Compound; Symmetry; Method; Remark; Result
Li2CoSnO4; #5; r2SCAN+U shifted to the HSE06 gap; -; "onset of direct absorption at 1 per μm 3.76 eV; calculated onset above band gap 0.87 eV; onset of direct absorption at 10 per μm 4.76 eV; direct absorption at 589 nm 0.00 per μm; efficiency of an ideal solar cell 0.5 μm thick by direct absorption 1.0 %"
Zn2In2Bi; #127; r²SCAN; -; "elastic constant (C11) 66.6 GPa; elastic constant (C12) 59.7 GPa; elastic constant (C13) 34.6 GPa; elastic constant (C33) 61.0 GPa; elastic constant (C44) 9.7 GPa; elastic constant (C66) 13.1 GPa"
LiHfSbS4; #74; r²SCAN; -; "electron mass (along a) 0.29 m_e; electron mass (along b) 1.0 m_e; electron mass (along c) 26 m_e"
Cs2BaSn2Se4; #12; r2SCAN+rVV10; -; "nearest neighbours (Sn–Se) 2.63 Å; nearest neighbours (Ba–Se) 3.20 Å; nearest neighbours (Cs–Se) 3.62 Å"
Ru2HfGa; #225; r²SCAN; -; "colour CIELAB (L*) 76; colour CIELAB (a*) -10; colour CIELAB (b*) 14; colour CIELAB (C*) 17"
Mn2As2O7; #12; r2SCAN+U shifted to the HSE06 gap; -; "refractive index at 589 nm (at 37° from c) 1.82; refractive index at 589 nm (along b) 1.84; refractive index at 589 nm (at 50° from a) 1.84"
Hg3AsS4Br; P63mc; r²SCAN; -; "nearest neighbours (As–S) 2.28 Å; nearest neighbours (Hg–S) 2.47 Å; nearest neighbours (Hg–Br) 3.05 Å"
Tb5S7; #12; r²SCAN; -; "permittivity at 633 nm (ε1) 4.3; permittivity at 633 nm (ε2) 1.2"
Sc3Zr2; #15; r²SCAN; metallic, and in good metals electrons carry most of the heat; "bulk over shear modulus 1.80; longitudinal sound speed 5.29 km/s; transverse sound speed 2.99 km/s; mean sound speed 3.33 km/s; Debye temperature 343 K; minimum lattice thermal conductivity 0.75 W/(m K)"
Cu2MgS2; #164; r²SCAN; -; bulk modulus 91 GPa
Cr2RhIr; Cmmm; r²SCAN; -; "plasma frequency 5.14 eV; rms Fermi velocity 3.64 ×10⁵ m/s; resistivity times mean free path 7.93 ×10⁻¹⁶ Ω m²; lowest plasma frequency 4.93 eV; highest plasma frequency 5.39 eV; resistivity times mean free path along best axis 6.78 ×10⁻¹⁶ Ω m²"
TlSe-type TlInS2; I4/mcm; r2SCAN+rVV10; -; "gap slope with pressure -65.8 meV/GPa; calculated gap slope with log volume 2.24 eV; calculated least direct gap slope with log volume 2.24 eV; hydrostatic bulk modulus 34.1 GPa"